Simulation summary

When the tetragonal K2MgGeSe4(100) surface [No. 121] (film 11.9 angstroms in thickness) is calculated with WC, the ionization energy is 5.66 eV.
When a neutral Cl vacancy in CuIn2Se3Cl [P1] (35-atom cell) is calculated with LDA (remark: doubtful: the moment doesn't fit the electron count, so bands are partly filled on this k-mesh), the total spin moment per cell is 0.879 μ_B and the maximum local spin moment is 0.131 μ_B.
When orthorhombic Ge5Si4C [No. 44] is calculated with HSE03, the DOS near EF (about ±0.4 eV) is 0.033 states/eV per atom.
We ran HSE06 on Ni replacing Rh in tetragonal ScRhGa5 [No. 123] (sublattice concentration 1/4) and found that its substitution energy E_sub is 1.02 eV.
We ran HSE06 on the tetragonal Mg6CuZn(100) surface [No. 139] (film 6.6 angstroms in thickness) (remark: doubtful: it includes the strain energy of another functional's geometry) and found that its specific surface energy is 0.79 J m⁻².
We ran MVS on YB4 [P4/mbm] and found that its DOS near EF (about ±0.4 eV) is 0.109 states/eV per atom.
We ran v2-sregTM on rhombohedral LaY3Hf4O14 [No. 166] and found that its calculated band gap Eg is 3.73 eV.
When the neutral Sr vacancy in cubic Sr2TiGaO6 [No. 225] (30 atoms per supercell) is calculated with r2SCAN, the mean outward relaxation of the nearest neighbours around the defect is 0.052 Å and the displacement d_max of the most displaced host atom is 0.100 Å.